SrCaHfZrO6 [I-4]
functional: DFT-LDA
remark: doubtful: it includes the strain energy of another functional's geometry
ΔE_mix vs. I-42m SrCaHf2O6 and I-42m SrCaZr2O6: 0.075 meV/atom

rhombohedral WS2, two-dimensional crystal, 2 monolayers
functional: PW91
remark: doubtful
electron affinity: 3.9 eV